Simulation summary

Formula & Case & Functional & Remark & Result \\
\hline
amorphous HfO2 film surface with an areal OH density of 6.7/nm² & tetrakis(tert-butoxo)hafnium adsorbed on a full inhibitor layer of bis(dimethylamino)dimethylsilane (bound by SiMe2(NMe2)2 + H* → SiC4H12N* + C2H7N; 1.7 per nm²), A = 1.19 nm² per cell & ωB97M-V//r²SCAN+rVV10 & not checked against measurements; crowded by its periodic images; one patch of a glass that a learned potential made & molecular adsorption energy, E(surface + molecule) − E(surface) − E(molecule) -1.37 eV \\
dissociation of adsorbed Co(CH3N(CH2)CH2CH2N(CH3)CH3)Cl2 into adsorbed CoCl2 and adsorbed CH3N(CH2)CH2CH2N(CH3)CH3 on Co/Si-terminated CoSi(100) & - & harmonic transition-state theory on RPBE//rev-vdW-DF2 & no saddle, as the path falls straight to the products & base-10 logarithm of the forward reaction rate constant in s⁻¹ at 200 °C 13.0; base-10 logarithm of the forward reaction rate constant in s⁻¹ at 300 °C 13.1; base-10 logarithm of the forward reaction rate constant in s⁻¹ at 400 °C 13.1; log10(k_rev/s⁻¹) at 300 °C, per site at unit coverages 7.8 \\